Simulation summary

Calculations on the Y-Co-Bi compound Y₆CoBi₂ in P6̄2m, #189 with DFT (r2SCAN) yield a compression modulus of 59 GPa.

With r²SCAN+U, we obtain for the magnesium chromium fluoride MgCrF₆ in R3̄, #148 (remark: without scattering by spins) a BTE-calculated LTC along the a axis at 300 K using r2SCAN+U of 5.84 W m⁻¹ K⁻¹, a κ_lat,b (300 K, BTE, r²SCAN+U) of 5.84 W m⁻¹ K⁻¹, a lattice thermal conductivity along the c axis at 300 K (BTE, r2SCAN+U) of 7.92 W m⁻¹ K⁻¹, a largest principal value of the r2SCAN+U BTE lattice thermal conductivity tensor at 300 K of 7.92 W m⁻¹ K⁻¹ and an average κL at 300 K without isotope scattering (r2SCAN+U, phonon BTE) of 6.55 W m⁻¹ K⁻¹.